## GaI3 adsorbed on α-cristobalite SiO2(101) with 4.9 single silanols per nm², coverage 0.61 per nm², intact
r2SCAN+rVV10 results
slab deformation energy: 0.39 eV
adsorbate strain energy (distortion/interaction analysis): 0.22 eV
E_int between the deformed adsorbate and surface: -1.77 eV
Ec^nl contribution to E_ads: -0.35 eV
change in vibrational zero-point energy (ZPE) due to adsorption: 0.02 eV
highest harmonic wavenumber of the adsorbate: 276 cm-1

## ZrSi2 (zirconium disilicide) (Cmcm), random distribution of zirconium vacancies, 5.9 per 100 lattice sites, or 18% of the Zr sites
DFT-PBEsol results
crystallographic density Dx: 4.63 g/cm3
ΔV/V0 vs. the defect-free crystal with equal site count (uncertainty ≥ 0.5 percentage points): -3.7 %

## clean Co(0001) surface, MoO2Cl2 adsorbed on a full inhibitor layer of acetylacetone (enol) (bound by Hacac → C5H7O2* + ½ H2; 2.7 per nm²), less one molecule per cell,, 1.47 nm² cell
r2SCAN+rVV10 results
closest Mo···Co contact, Mo of the molecule to Co of the surface: 2.37 Å
precursor Mo height above the top non-hydrogen atom of the undisturbed layer: -1.0 Å
sum of the Bader net atomic charges over the adsorbed molecule: -1.37 e

## 4H-SiC (P63mc), P on Si's site next to interstitial C, 4H polytype, charge +1, spin 1, on the hexagonal site of Si, about Cs symmetry
DD-PBE0 on HSE06 geometries results
remark: such values missed their lab check; not corrected for spin contamination; values under 150 MHz may be the supercell's
spin-spin contribution to the zero-field splitting D: 1854 MHz
spin-spin ZFS parameter abs(ESS): 111 MHz

## Mo (molybdenum) (Im-3m), Au substituting for Mo at the unstable stacking fault for 1/2[1-11] slip on (110)
PBEsol on r2SCAN geometries results
remark: not checked against measurements
segregation energy at the site closest to the fault plane (negative = bound): -0.979 eV

## gaseous AlF3(C2H4), name: (ethylene)trifluoroaluminium
ωB97M-V without VV10//ωB97X-D3(BJ) results
permanent electric dipole moment: 4.19 D

## the aqueous cleavage of the Ga-N bond of [Ga(OH)3-NH2]⁻ (a cluster model of GaN in an alkali) by OH⁻, 3 further explicit waters, etchant at 1 mol/L, hydrolysis
PBE0-D3(BJ)/SMD//B3LYP-D4 results
remark: this method missed its lab check; the change with temperature is unreliable; continuum solvation is poor at so high a charge; the metal has fewer neighbors than in many solids, so may react far more easily than its film; the metal may hold too few waters; ωB97M-V's barriers on metals are below measured ones
per-bond log10 TST rate (rate in s⁻¹) for 1 M etchant at T = 80 °C: 8.3

## SnH4 adsorbed on bare Cu(111), coverage 1.14 per nm², reacted: split into SnH2 (on Cu) and 2 × H (on Cu), 2 Sn-H bonds opened
vdW-DF2 results
remark: the same calculation in r2SCAN+rVV10 missed its lab check
reactive adsorption energy relative to the gas-phase molecule (negative = exothermic): -0.57 eV